With DFT-HSE06, we obtain for Al-site Ta in Al7GaN8 (#8) (chemically ordered alloy, 4b site, 4 N neighbors, mean bond length 1.89 Å) a maximum stable charge state of 2 e.

With DD-RSH-CAM, we obtain for O on N's site in ScAl7N8 (Cm) (an ordered alloy, on the 2a site with 3 Al + 1 Sc neighbours at a mean 1.92 Å) (remark: a lower state may be missing; a further charge may be stable; this method missed its lab check) a maximum stable charge state of 1 e and a lower limit of the stable charge states of -1 e.

Calculations on Rh on Hf's site in monoclinic HfO2 (P21/c) with DFT-HSE06 (remark: the carriers may be the host's own; a charge may not be stable) yield a maximum stable charge state of 3 e.

Calculations on an interstitial Ti atom in aluminum antimonide with r²SCAN+rVV10 with HSE06 band edges (remark: a lower state may be missing; a charge may not be stable) yield a maximum stable charge state of 2 e.